DFT results

Within r2SCAN meta-GGA, the strontium uranium copper sulfide Sr2UCu2S5 (No. 12) (remark: doubtful: it includes the strain energy of another functional's geometry) is found to have an E_f of -1.66 eV per atom.
Within r2SCAN+rVV10, a neutral vacant P site (Va_P) in sodium indium phosphide NaInP (No. 12) (relative to the pure elements, supercell of 36 atoms) (remark: doubtful) is found to have a formation enthalpy of 1.73 eV.
the scandium zirconium phosphide ScZr2P (No. 63) was studied in HSE06 hybrid DFT, where its density of electronic states g(E) within roughly 0.4 eV on either side of the Fermi level equals 0.630 states/eV per atom.
A (100) slab of IrCu intermetallic (No. 12) (d_slab = 4.3 Å) was studied in MS-B86bl, where its density of electronic states g(E) within roughly 0.2 eV on either side of the Fermi level equals 1.546 states/eV per atom.